First-principles data

monoclinic Rb₃GdSc₂O₆(131) surface in C2/m was studied in r²SCAN, where its γ_surf equals 0.48 J m⁻². orthorhombic Ca₅Y₄Ge₁₀(001) surface in Amm2 (different surface termination) was studied in r²SCAN, where its γ_surf equals 0.54 J m⁻². Within r²SCAN+rVV10, monoclinic CsWS₃(001) surface in C2/m is found to have a γ_surf of 0.14 J m⁻². hexagonal Ni₂Rh₂As₅(101̄3) surface in P6̄m2 (spin-paired calculation) was studied in r²SCAN, where its γ_surf equals 0.90 J m⁻². rhombohedral KLaTh₂Te₄(011̄5) surface in R3̄m was studied in GGA-PBEsol, where its γ_surf equals 0.55 J m⁻². trigonal Al₂AsS(0001) surface in P3̄m1 was studied in r²SCAN, where its γ_surf equals 0.03 J m⁻². tetragonal LaSF(211) surface in P4/nmm was studied in r²SCAN, where its γ_surf equals 0.80 J m⁻². Within r²SCAN+rVV10, tetragonal LiSr₄BiTe₃(110) surface in P4/nmm is found to have a γ_surf of 0.49 J m⁻². The (023) surface of Sc2Rh3Ga9 in C2/c was studied in r²SCAN, where its γ_surf equals 1.49 J m⁻². Within r²SCAN, the (311) surface of ThTcCoSi2 in Cccm is found to have a γ_surf of 1.73 J m⁻². hexagonal TiPd₃(101̄0) surface in P6₃/mmc was studied in LDA, where its γ_surf equals 2.14 J m⁻². Within r²SCAN, orthorhombic Sr₂Pd₂Pt(001) surface in Immm is found to have a γ_surf of 0.75 J m⁻². Within r²SCAN+rVV10, tetragonal Sr₂CoBON(001) surface in P4/nmm is found to have a γ_surf of 0.72 J m⁻². monoclinic AgBO₂(110) surface in Cc was studied in r²SCAN (remark: may be polar), where its γ_surf equals 0.45 J m⁻². Within r²SCAN, orthorhombic Na₂SiS₃(100) surface in Cmc2₁ is found to have a γ_surf of 0.23 J m⁻². The (021) surface of Ir2Zn2Sb in Pcca was studied in r²SCAN, where its γ_surf equals 1.24 J m⁻². The (10-2) surface of SbSeBr in P21/m was studied in r²SCAN+D4, where its γ_surf equals 0.14 J m⁻². Within r²SCAN, orthorhombic Sc₃SeS₂(010) surface in Immm is found to have a γ_surf of 0.50 J m⁻². Within r²SCAN, tetragonal Ti₂Mo₂Ru(110) surface in I4/mmm is found to have a γ_surf of 2.72 J m⁻². The (100) surface of Zr4ON3 in Pm-3m was studied in GGA-PBEsol, where its γ_surf equals 1.53 J m⁻². trigonal Si₂₅C₂₃(0001) surface in P3m1 was studied in r²SCAN (remark: may be polar), where its γ_surf equals 3.00 J m⁻². Within r²SCAN+U, monoclinic Cu₂Ti₃Ta₂O₁₃(010) surface in C2/c is found to have a γ_surf of 1.25 J m⁻². Within r²SCAN, the (001) surface of MgNiIr5CdB2 in P2/m (no spin) is found to have a γ_surf of 2.01 J m⁻². Within r²SCAN, orthorhombic LaWB₄(100) surface in Pbam is found to have a γ_surf of 2.18 J m⁻².